Calculated properties

With r2SCAN+SOC, we obtain for Pt3Al [Pm-3m] (-0.75% uniaxial strain along [111]) a DOS within ~0.2 eV of E$_F$ of 0.612 states/eV per atom, a ⟨v$_F$⟩ of 3.643 10⁵ m/s, a strain energy per atom of 0.815 meV per atom and a σ (uniaxial, tension positive) of -2.402 GPa. With SG4, we obtain for AgGa3 [P4/mmm] a DOS within ~0.2 eV of E$_F$ of 0.332 states/eV per atom.